DFT results

RhCoAl2 (space group Fm-3m)
functional: hybrid DFT (HSE06)
density of states within about 0.2 eV of the Fermi level: 0.190 states/eV per atom
mean Fermi velocity: 5.937 10⁵ m/s

Mn-Co-Al compound MnCo2Al4 (space group R-3m)
functional: PBEsol+DMFT
largest lasting moment of a d shell in the paramagnet: 2.670 μB
largest instantaneous moment of a d shell: 2.987 μB

Ir-Co-Ni compound Ir2Co8Ni (space group C2/m)
functional: r2SCAN+rVV10
remark: doubtful: it includes the strain energy of another functional's geometry
energy of formation: 0.02 eV/atom

Hf4CrN4 (space group I4/m)
functional: MACE-MPA-0 (machine-learned potential)
remark: without LO-TO splitting
top optical phonon: 518 cm-1

Rh-Co-Ni compound Rh4Co5Ni (space group P-6m2), +2% [11-20] uniaxial strain
functional: DFT-PBEsol
density of states within about 0.2 eV of the Fermi level: 1.300 states/eV per atom
spin polarisation near the Fermi level: -10.95 %
largest spin moment on one atom: 1.742 μB
energy relative to the unstrained cell: 4.614 meV/atom
uniaxial stress, positive in tension: 6.083 GPa

cooperite (PtS), (001) in-plane biaxial strain of +1.5%, no out-of-plane cell relaxation
functional: PET-OMAD-S (machine-learned potential)
energy relative to the unstrained cell: 5.864 meV/atom
mean in-plane stress, positive in tension: 3.203 GPa

Ta2Nb2SiP7 (space group P1)
functional: SCAN
remark: doubtful: it includes the strain energy of another functional's geometry
energy of formation: -0.62 eV/atom

ordered Mo0.25W0.75Se1.75Te0.25 (space group P3m1)
functional: rVV10
calculated band gap: 0.66 eV

Nd-Cu-Sn compound NdCuSn3 (space group I4mm)
functional: DFT (r2SCAN)
remark: not the ground state
volume: 25.0 Å³/atom

C9H3I2NO2S (space group C2/c)
functional: DFT (LDA)
remark: doubtful: it includes the strain energy of another functional's geometry
energy of formation: -0.10 eV/atom

TiRu3 (space group I4/mmm), on the lattice of TiAl3
functional: DFT (r2SCAN)
calculated band gap: 0.00 eV

vanadium sulfide (VS2) (space group Fmm2)
functional: DFT (LDA)
remark: doubtful
volume: 15.7 Å³/atom